Calculated properties

With HSE06, we obtain for the Na$_\text{Mg}$–V$_\text{Mg}$ center in periclase (MgO) (charge -1, spin 1, about C2v symmetry, nucleus: Mg with 6 O at 2.02 to 2.17 Å, 2.17 Å from the atom with the most spin, mean of 2 alike) an e²qQ/h for ²⁵Mg of 4.98 MHz, an asymmetry parameter of the electric-field-gradient (EFG) tensor of 0.34, a Voronoi atomic spin population ρ of 0.009 electrons, a site-projected net spin of s character (PAW sphere) of -0.002 electrons, a local p-channel spin population (PAW-sphere projection) of 0.001 electrons and a d-orbital spin population in the atom's PAW sphere of 0.003 electrons.